First-principles data

[hybrid DFT (HSE06)] m-HfO₂, Nb replacing Hf: total magnetisation (charge state +1) = 0 μB, total magnetisation (charge state 0) = 1 μB, total magnetisation (charge state -1) = 2 μB